First-principles data

- gaseous C2HF, name: fluoroacetylene: binary-encounter-Bethe (BEB) theory on Hartree-Fock orbitals with an ωB97M-V threshold (remark: not checked against measurements) Maxwellian EII rate coefficient at kT_e = 2 eV 9.6e-17 m³/s, Maxwellian EII rate coefficient at kT_e = 3 eV 8.4e-16 m³/s, Maxwellian EII rate coefficient at kT_e = 5 eV 5.6e-15 m³/s, Maxwellian EII rate coefficient at kT_e = 10 eV 3e-14 m³/s